Simulation summary

| Formula | Space group | System | Theory | Remark | Result |
|---|---|---|---|---|---|
| monoclinic HfO<sub>2</sub> | P2<sub>1</sub>/c, No. 14 | titanium atom occupying a hafnium lattice site neighboring the nitrogen interstitial, net charge +1 e | r²SCAN | such values missed their lab check | initial-state O 1s BE shift vs. pristine bulk (one atom at 1.5 Å from the defect center, lower-valued of 2 distinct environments there) 2.48 eV; initial-state chemical shift of the oxygen 1s binding energy, referenced to the perfect lattice, for the atom with the higher value of 2 distinct kinds lying 1.5 Å from the centre of the defect 2.59 eV; initial-state O 1s BE shift vs. pristine bulk (one atom, 2.2 Å from defect center) 0.23 eV; initial-state O 1s BE shift vs. pristine bulk (one atom, 2.3 Å from defect center) 0.33 eV; initial-state O 1s BE shift vs. pristine bulk (one atom, 2.4 Å from defect center) 0.23 eV; initial-state O 1s BE shift vs. pristine bulk (one atom, 2.8 Å from defect center) 0.35 eV |
| HfZrO<sub>4</sub> | Pc, No. 7 | carbon atom occupying an oxygen lattice site neighboring a tungsten atom occupying a hafnium lattice site, 0 charge state, polar o-phase, Hf and Zr ordered on alternate (001) planes, O site with O–Hf = 2.04–2.13 Å (×2) and O–Zr = 2.17 Å (×1) | r²SCAN | such values missed their lab check | initial-state O 1s BE shift vs. pristine bulk (one atom, 2.2 Å from defect center) 0.24 eV; initial-state O 1s BE shift vs. pristine bulk (one atom, 2.3 Å from defect center) 0.49 eV; initial-state O 1s BE shift vs. pristine bulk (one atom, 2.4 Å from defect center) 0.04 eV; initial-state O 1s BE shift vs. pristine bulk (one atom, 2.5 Å from defect center) 0.26 eV; initial-state O 1s BE shift vs. pristine bulk (one atom, 2.6 Å from defect center) 0.28 eV; initial-state O 1s BE shift vs. pristine bulk (one atom, 3.0 Å from defect center) -0.06 eV |